Computed values

3C-silicon carbide (space group F-43m, cubic), +2% uniaxial strain along [110] / DFT (r2SCAN) / harmonic average of the effective mass of holes over crystal directions: 0.475 m_0 / strain energy: 5.558 meV atom⁻¹ / longitudinal stress in uniaxial tension (+) or compression (−): 9.215 GPa [lab value: unstrained SiC (3C, F-43m): hole mass = 0.45 m_e]
In2AlAs3 (space group I-4m2, tetragonal) / rSCAN / harmonic average of the effective mass of holes over crystal directions: 0.122 m_0
KBiS2 (space group R-3m) / DFT-PBEsol (remark: doubtful) / harmonic average of the effective mass of holes over crystal directions: 1.649 m_0
InAlP2 (space group P3m1, trigonal), +1.6% biaxial strain in the (0001) plane, other dimensions held / PBE+SOC / harmonic average of the effective mass of holes over crystal directions: 0.328 m_0